{"compound": "SiMe2(NMe2)2 adsorbed on Ru(0001), with a full layer of H in fcc hollows", "system": "coverage 0.99 per nm², intact", "method": "r2SCAN+rVV10", "remark": "at best metastable, as a reacted form is lower in r2SCAN+rVV10", "shortest non-bonded adsorbate N to surface Ru distance [Å]": 3.46, "largest Si-N bond length change upon adsorption [Å]": 0.031, "largest C-N bond length change upon adsorption [Å]": 0.015, "largest C-H bond length change upon adsorption [Å]": 0.014}